First-principles data

Crystal, Symmetry, Theory, Remark, Magnetization M [Bohr magnetons per atom]
monoclinic Ba12CoMo11O48, C2, r2SCAN+U, the magnetic order is undecided, 0.01
FeIrAl2, Fm-3m, r2SCAN, -, 0.00
rhombohedral Ac2SbAs, R-3m, r2SCAN+rVV10, -, 0.00
monoclinic Mg23Cd7AuGaO32, Cm, r2SCANh, -, 0.00
Ba12Zn12ZrSnS28, I4/m, HSEsol, -, 0.00
tetragonal MgCdZn2Se4, I-4, r2SCAN+rVV10, -, 0.00
LiNbFeSi, F-43m, r2SCAN, -, 0.00
chalcopyrite CaGeN2, -, HSE06, -, 0.00